DFT results

Calculations on Sb(01-15) on top of SrS(100) with r2SCAN+rVV10 (remark: this method failed a lab check: work of separation) yield a work of separation (WoS) of 0.316 J m⁻². With r2SCAN+rVV10, we obtain for cubic ZnS(110) on top of Ga<sub>2</sub>AsP(100) [zincblende (110)] a work of separation (WoS) of 1.62 J m⁻², a shortest film–substrate distance of 2.34 angstrom and an interface dipole of -0.00464 eV. With r2SCAN+rVV10, we obtain for a film of Nb(110) on KTaO<sub>3</sub>(110) (remark: this method failed a lab check: a work of adhesion's change between two substrates) an interfacial cleavage energy of 1.91 J m⁻², a min(W<sub>sep</sub>, 2γ_metal) of 1.91 J m⁻² and an equilibrium wetting angle θ<sub>eq</sub> of 103 degrees. Calculations on cubic ZnS(110) on top of SiGe(110) with r2SCAN+rVV10 yield a work of separation (WoS) of 1.87 J m⁻², a shortest film–substrate distance of 2.25 angstrom and an interface dipole of -0.390 eV. With r2SCAN+rVV10, we obtain for δ-NbN(100) on top of Ti<sub>2</sub>Se(100) a work of separation (WoS) of 2.42 J m⁻², a shortest film–substrate distance of 1.95 angstrom and a work function of the film minus that of the substrate of -0.851 eV. Calculations on Fm-3m NaCl(110) on Cc Ga2Se3(010) with r2SCAN+rVV10 yield a work of separation (WoS) of 0.653 J m⁻², a shortest film–substrate distance of 2.36 angstrom and an interface dipole of -0.745 eV. With r2SCAN+rVV10, we obtain for hexagonal GaN(0001)A on top of rhombohedral MoS<sub>2</sub>(0001) a work of separation (WoS) of 0.630 J m⁻², a shortest film–substrate distance of 1.59 angstrom and an interface dipole of -0.158 eV. With r2SCAN+rVV10, we obtain for Fm-3m TiC(100) on Fm-3m MgO(100), fit 2 (remark: this method failed a lab check: work of separation) a work of separation (WoS) of 0.526 J m⁻². With r2SCAN+rVV10, we obtain for CdCl<sub>2</sub>(0001) on top of GaAs(111)B a work of separation (WoS) of 0.213 J m⁻², a shortest film–substrate distance of 2.60 angstrom and an interface dipole of -0.495 eV. Calculations on NaI(100) on top of tetragonal GeO<sub>2</sub>(100) with r2SCAN+rVV10 yield a work of separation (WoS) of 0.412 J m⁻², a shortest film–substrate distance of 2.43 angstrom and an interface dipole of -0.107 eV. Calculations on BaO(100) on top of hexagonal CuAlO<sub>2</sub>(10-10) with r2SCAN+rVV10 yield a work of separation (WoS) of 0.543 J m⁻², a shortest film–substrate distance of 1.76 angstrom and an interface dipole of -1.20 eV. With r2SCAN+rVV10, we obtain for SrSe(100) on top of BaS(100) a work of separation (WoS) of 0.981 J m⁻², a shortest film–substrate distance of 3.09 angstrom and an interface dipole of 0.579 eV.